Computed values

When a surface Al atom (bonded to F and 2 N, and to F of the adsorbate; 1.8 Å below the adsorbate-free surface's top heavy atom) beside reacted CF2 (split into C (on Al and N) and 2 × F (on Al)) on F-covered AlN(0001) (3 F per 4 topmost Al) (adsorption density 1.00 nm⁻²) is calculated with HSE06 ΔSCF on r2SCAN+rVV10 geometries (remark: its lab check passed, but had no case like this; the slab has an unscreened polarization field; the slab's own field lowers the top's lines by roughly 0.55 eV against the substrate's; other products may be lower), the core-level Al 2p3/2 binding-energy shift (relative to the substrate's own line) is 0.79 eV.